r2SCAN+rVV10 run on Al(SeO3)2·2H2O (P21/c, no. 14) finished: calculated band gap Eg = 0.00 eV
r2SCAN+rVV10 run on Na4NdHo3Te8 (R-3m) finished: mean atomic volume = 31.2 Å^3/atom